DFT results

With HSE06, we obtain for zirconium-site germanium next to zirconium-site germanium (Ge_Zr–Ge_Zr) in monoclinic ZrO2 a metastable transition level above valence band (-3/-4) of 3.78 eV and a metastable transition level below conduction band (-3/-4) of 1.43 eV. With r2SCAN+U, we obtain for a Mg2Ni3O8(100) slab [C2/m] (top layer Mg, then 4 O) a calculated gap at face of 0.85 eV. With r2SCAN+rVV10, we obtain for a Cu3In3SiSe8(100) slab [P-4] (top layer a half layer of CuIn2, then 2 Se) an outer atoms move out from slab middle (Cu) of -1.16 Å. Calculations on the (0001) surface of Ba6Y2W3O18 [R-3m] (ending in Ba over 3 O) with r2SCAN yield a surface energy of 0.54 J/m2. With r2SCAN, we obtain for a Eu2Rh5B4(111) slab [Fmmm] (top layer a half layer of Rh, then Eu) a tensile surface stress averaged over directions of 1.6 N/m. Calculations on zinc-site aluminum (Al_Zn) in Zn2SiO4 [I-42d] (in the growth that favours it most) with r2SCAN with HSE06 band edges yield a formation energy with Fermi level at valence band top (charge +1) of -2.82 eV and a formation energy with Fermi level at valence band top (charge 0) of 1.86 eV. Calculations on a MgBeSe2(101) slab [I-42d] (top layer a half layer of Se, then Mg) with r2SCAN yield a tensile surface stress averaged over directions of 0.4 N/m. With r2SCAN+rVV10, we obtain for a CdIn4As4Se(01-120) slab [R3m] (top layer CdIn4As4Se, then CdIn4As4Se, from the bulk band edges) an electron affinity of 4.92 eV. Calculations on a calcium monovacancy (V_Ca) in SrCaMgSbAs [Cmc21] (in the growth that favours it most) with r2SCAN+rVV10 with HSE06 band edges (remark: further charges may be stable) yield a formation energy with Fermi level in mid gap of 2.25 eV. With r2SCAN with HSE06 band edges, we obtain for titanium-site niobium (Nb_Ti) in BaTi2O5 [Pnma] (site 4c at 0.27 0.25 0.9) an emission width at 300 K (hole capture at charge 0) of 0.63 eV. With r2SCAN+rVV10, we obtain for a Ba6Sn2NF(111) slab [Fm-3m] (top layer a half layer of F, then Ba3Sn) a surface energy of 0.62 J/m2. Calculations on an YNi6Si6(101) slab [P-4b2] (top layer a half layer of Y, then Ni3Si3 and, on the other side, top layer a half layer of Y, then NiSi2) with r2SCAN yield a mean surface energy of 1.89 J/m² and a mean tensile surface stress averaged over directions of 0.8 N/m. With r2SCAN with HSE06 band edges, we obtain for samarium-site zirconium (Zr_Sm) in SmBO3 [P-1] (site 2i at 0.44 0.22 0.81) a unpaired electrons outside 4f shells (charge +1) of 0.00, a unpaired electrons outside 4f shells (charge 0) of 1, a unpaired electrons outside 4f shells (charge -1) of 0.00, a unpaired electrons outside 4f shells (charge -2) of 1 and a unpaired electrons outside 4f shells (charge -3) of 0.00. With HSE06, we obtain for a Ta2NbO7F(120) slab [Cmmm] (top layer O, then TaO, from the bulk band edges) an electron affinity of 4.48 eV. Calculations on LaMnC [P4/nmm] with r2SCAN+rVV10 yield a nearest neighbours (Mn–C) of 2.04 Å and a nearest neighbours (La–C) of 2.83 Å. Calculations on Cu on Be's site in wurtzite BeSe [P63mc] (in the growth that favours it most) with r2SCAN with HSE06 band edges (remark: further charges may be stable) yield a formation energy with Fermi level in mid gap of -0.30 eV.